DFT results

| compound | space group | system | method | remark | formation energy [eV per atom] |
|---|---|---|---|---|---|
| HgCdSeTe | No. 156 | - | PET-OMat-S (machine-learned potential) | - | -0.4 |
| PbSi2S | No. 8 | - | rev-vdW-DF2 | - | 0.0 |
| NbTi2Ge6 | No. 21 | - | PBE | - | -0.4 |
| Ti2AgScO6 | No. 121 | - | PBE | doubtful: it includes the strain energy of another functional's geometry | -2.5 |
| TaSnS4 | - | sheet | PET-OMat-S (machine-learned potential) | - | -0.7 |
| Ni2Zr2GeSi | No. 31 | - | PBE | doubtful: it includes the strain energy of another functional's geometry | -0.8 |
| PtFe3SeTe3 | No. 156 | - | SevenNet-0 (machine-learned potential) | - | -0.1 |
| NbTaN2 | No. 44 | - | PET-OMat-S (machine-learned potential) | - | -1.1 |